DFT results

| Compound | Space group | System | Method | Remark | Surface formation energy [J/m²] | experiment |
|---|---|---|---|---|---|---|
| NiAgCu5 (11-20) surface | R3m, #160 | 3.9 Å film | DFT-PBEsol | - | 1.77 | - |
| Mg3La3Au2In | P-62m | (10-10) surface, 6.5 Å film | hybrid DFT (HSE06) | doubtful: it includes the strain energy of another functional's geometry | 1.02 | - |
| TaNb2Ge6 (0 0 1) surface | C222, #21 | 6.7 Å film | hybrid DFT (HSE06) | doubtful: it includes the strain energy of another functional's geometry | 2.06 | - |
| MgSc2Hf | P4/mmm | (110) surface, 6.8 Å film | hybrid DFT (HSE06) | doubtful: it includes the strain energy of another functional's geometry | 1.35 | - |
| Sn2Ge3Te5 | Cm | (010) surface, 8.5 Å film | vdW-DF-cx | doubtful: it includes the strain energy of another functional's geometry | 0.42 | - |
| ScCuIn (11-20) surface | P6_3/mmc, #194 | 6.7 Å film | DFT-PBEsol | - | 1.52 | - |
| Au2Cu3 (0 0 1) surface | Immm, #71 | 14.6 Å film | SG4 | doubtful: it includes the strain energy of another functional's geometry | 1.22 | Cu0.6Au0.4 (alloy): mean surface energy = 0.93 J/m² (1123 K) |
| LaCo2P2 (1 0 0) surface | P4/nmm, #129 | 4.0 Å film | hybrid DFT (HSE06) | doubtful: it includes the strain energy of another functional's geometry | 1.02 | - |